First-principles data

Crystal  Space group  System  Method  Result
tetragonal HgTe  P4_2/mnm, no. 136  +1.5% biaxial strain in the (001) plane, other dimensions held  DFT (LDA)  energy difference ΔE with respect to the unstrained lattice 4.455 meV atom⁻¹; average in-plane normal stress (+ tensile, − compressive) 1.310 GPa
zinc-blende AlAs  F-43m  +1.5% biaxial strain in the (110) plane, other dimensions held  rSCAN  energy difference ΔE with respect to the unstrained lattice 5.684 meV atom⁻¹; average in-plane normal stress (+ tensile, − compressive) 2.630 GPa
monoclinic MgLa2TiO6  C2/m, no. 12  +2.4% uniaxial strain along [001]  DFT-r2SCAN  energy difference ΔE with respect to the unstrained lattice 5.893 meV atom⁻¹; longitudinal stress in uniaxial tension (+) or compression (−) 6.509 GPa
orthorhombic Si7C  Pmm2, no. 25  -2.4% uniaxial strain along [100], other dimensions held  WC  energy difference ΔE with respect to the unstrained lattice 5.594 meV atom⁻¹; longitudinal stress in uniaxial tension (+) or compression (−) -4.338 GPa
rhombohedral Ga4AlP2As3  R3m, no. 160  -3% biaxial strain in the (0001) plane  DFT-PBEsol  energy difference ΔE with respect to the unstrained lattice 22.47 meV atom⁻¹; average in-plane normal stress (+ tensile, − compressive) -5.791 GPa
monoclinic Ag2SiS3  Cc, no. 9  -2% uniaxial strain along [010]  DFT-PBEsol  energy difference ΔE with respect to the unstrained lattice 1.670 meV atom⁻¹; longitudinal stress in uniaxial tension (+) or compression (−) -1.271 GPa
orthorhombic CsPbBr3  Pnma, no. 62  -2.4% uniaxial strain along [100]  DFT-r2SCAN  energy difference ΔE with respect to the unstrained lattice 0.948 meV atom⁻¹; longitudinal stress in uniaxial tension (+) or compression (−) -0.336 GPa
MgCdZnS3  R3m  +1% uniaxial strain along [11-20]  DFT-PBEsol  energy difference ΔE with respect to the unstrained lattice 0.396 meV atom⁻¹; longitudinal stress in uniaxial tension (+) or compression (−) 0.572 GPa
trigonal ScTlSnBr6  P312, no. 149  +1.5% uniaxial strain along [1-100], other dimensions held  DFT-PBEsol  energy difference ΔE with respect to the unstrained lattice 0.738 meV atom⁻¹; longitudinal stress in uniaxial tension (+) or compression (−) 0.449 GPa
orthorhombic InS  Pnnm, no. 58  -0.5% biaxial strain in the (100) plane  optB88-vdW  energy difference ΔE with respect to the unstrained lattice 0.229 meV atom⁻¹; average in-plane normal stress (+ tensile, − compressive) -0.321 GPa
ceria (CeO2)  -  +1.5% biaxial strain in the (111) plane  DFT-PBEsol  energy difference ΔE with respect to the unstrained lattice 4.073 meV atom⁻¹; average in-plane normal stress (+ tensile, − compressive) 3.518 GPa
orthorhombic Al6PAs5  C222, no. 21  -0.75% biaxial strain in the (001) plane  DFT-PBEsol  energy difference ΔE with respect to the unstrained lattice 0.915 meV atom⁻¹; average in-plane normal stress (+ tensile, − compressive) -0.846 GPa